Computed values

crystal, system, method, remark, q_Bader(Fe) [e], net Bader charge of all ligands [e], distance the Fe atom is displaced outwards [Å], minimum Fe-surface bond length [Å], number of surface bonds retained by the Fe atom
"FeF3(01-12), fivefold site", "top Fe atom (originally bonded to 5 F) carrying 3 CH3 (the surface has 3 F fewer), 1.33 nm² cell", r2SCAN+rVV10, a state may be metastable; its electronic state is in doubt, 1.55, 0.02, 2.32, 1.95, 3
Fe(110) surface with an adatom, "added Fe atom (originally bonded to 4 Fe) carrying 1 hfac, 1.44 nm² cell", r2SCAN+rVV10, -, 0.47, -2.02, 0.07, 2.28, 3